DFT results

PW91 gives a two-dimensional (2D) nanosheet of ReTe₂ a lowest ω_opt(Γ) (< 0 if imaginary) of 119.3 cm^-1.

PET-OMat-S (machine-learned potential) gives SrTi₂Si₂ in P3̄m1, #164 a lowest ω_opt(Γ) (< 0 if imaginary) of 105.2 cm^-1.

PET-OMAD-S (machine-learned potential) gives Ga₅AlN₆ in Cm, #8 a lowest ω_opt(Γ) (< 0 if imaginary) of 117.5 cm^-1.

GGA-PBE gives Ti3AuC in Pm-3m a lowest ω_opt(Γ) (< 0 if imaginary) of 120.8 cm^-1.

MACE-MPA-0+D3(BJ) (machine-learned potential) gives TaNbS₅ in Pmn2₁, #31 (remark: doubtful: it relaxed to a cell whose proportions differ from the given one's by over 8%) a lowest ω_opt(Γ) (< 0 if imaginary) of 24.57 cm^-1.

PBE+D3(BJ) predicts that In₂SbBi in P4mm, #99 (under an applied pressure of 6 GPa) has a lowest ω_opt(Γ) (< 0 if imaginary) of 47.95 cm^-1.

GGA-PBE predicts that Cs2TiCl6 in Fm-3m (at 4.5 GPa) has a lowest ω_opt(Γ) (< 0 if imaginary) of 67.57 cm^-1.

PET-MAD-S 1.6 (machine-learned potential) predicts that HfNb₄N₅ in Immm, #71 has a lowest ω_opt(Γ) (< 0 if imaginary) of -85.03 cm^-1.

GGA-PBEsol gives ScInGaN₃ in Imm2, #44 (-1.2% biaxial strain parallel to (001)) a lowest ω_opt(Γ) (< 0 if imaginary) of 109.8 cm^-1, a mean electronic dielectric constant ε∞ of 6.960 and a static refractive index n(0) averaged over directions of 2.638.

revPBE gives SrHfP2 in R-3m a lowest ω_opt(Γ) (< 0 if imaginary) of 95.56 cm^-1.

MACE-MPA-0 (machine-learned potential) predicts that HfSn2GeO8 in Cmm2 has a lowest ω_opt(Γ) (< 0 if imaginary) of 106.7 cm^-1.

GFN1-xTB (tight binding) gives Sn₃SiGe₄ in P3m1, #156 (-1.5% (112̄0) biaxial strain, out-of-plane dimension fixed) a lowest ω_opt(Γ) (< 0 if imaginary) of 11.01 cm^-1.